formula  functional  V/N [Å³/atom]
rutile RhO₂  BLYP  11.1